Computed values

[HSE] triclinic W4STe7 (space group P1, no. 1), Ta replacing W (site 1 of 4), 1 in 8 (remark: doubtful: it includes the strain energy of another functional's geometry): substitution energy = -0.93 eV
[LDA] romarchite (tin monoxide), Co replacing Sn, 1 in 16 (remark: doubtful: it includes the strain energy of another functional's geometry): substitution energy = 2.52 eV
[r2SCAN+SOC] tetragonal Ba3Ti2O6 (space group I4/mmm, no. 139), Cd replacing Ti, 1 in 6 (remark: doubtful: it includes the strain energy of another functional's geometry): substitution energy = 2.91 eV
[OFR2] tetragonal cobalt distannide (CoSn2) (space group I4/mcm, no. 140), Cu replacing Co, 1 in 8 (remark: doubtful: it includes the strain energy of another functional's geometry): substitution energy = 0.41 eV
[LDA] tetragonal InGa2AlSb4 (space group I-42m, no. 121), Si replacing Al, 1 in 5 (remark: doubtful: it includes the strain energy of another functional's geometry): substitution energy = 0.95 eV
[MACE-MPA-0 (machine-learned potential)] tetragonal TaW2Mo5 (space group I4/mmm, no. 139), vanadium replacing W, 1 in 8: substitution energy = -0.22 eV
[r2SCAN+SOC] triclinic Pd3Ag7 (space group P-1, no. 2), Cd replacing Ag (site 3 of 4), 1 in 21 (remark: doubtful: it includes the strain energy of another functional's geometry): substitution energy = -0.61 eV
[HSE] monoclinic Ge3Bi2S6 (space group Cm, no. 8), Cl replacing S (site 3 of 6), 1 in 18 (remark: doubtful: it includes the strain energy of another functional's geometry): substitution energy = -0.23 eV
[HSE] CaF2-type nickel disilicide, Cd replacing Si, 1 in 32 (remark: doubtful): substitution energy = 0.57 eV
[r2SCAN+rVV10] alpha′-Ag3In, Ni replacing Ag, 1 in 24: substitution energy = 0.45 eV
[HSE] cubic MgCd3Se4 (space group P-43m, no. 215), Bi replacing Se, 1 in 16 (remark: doubtful: it includes the strain energy of another functional's geometry): substitution energy = 3.42 eV
[HSE] rhombohedral V4Mo3 (space group R-3m, no. 166), Mn replacing vanadium (site 1 of 2), 1 in 16: substitution energy = 1.59 eV